Simulation summary

Crystal & System & Theory & Remark & Lower bound on the base-10 logarithm of the uptake rate on Ru(0001) relative to SiO$_2$ at 250 °C & Lower bound on the base-10 logarithm of the uptake rate on Ru(0001) relative to SiO$_2$ at 350 °C & Upper limit of the log10 uptake-rate ratio Ru(0001)/SiO$_2$ at 250 °C & Upper limit of the log10 uptake-rate ratio Ru(0001)/SiO$_2$ at 350 °C \\
\hline
bare Ru(0001) vs. a-SiO$_2$ (4.1 OH/nm²) & initial uptake of tricarbonyl(trimethylenemethane)ruthenium after the inhibitor pentanenitrile (100 Pa; a full layer wherever it stays), precursor at 10 Pa & transition-state theory on rev-vdW-DF2//r2SCAN+rVV10 (no better than guessing on published processes) & this method missed its lab check on sticking probabilities; first steps on ideal surfaces, not a film's selectivity; one patch of a glass that a learned potential made; the limits are for a further step that takes 1 s or no time; the reference surface relaxed to a lower form; the slab has a lower form; this approach missed its lab check on selectivity; uptake on Ru(0001) is rough & -2.7 & -2.1 & -0.3 & 1.9 \\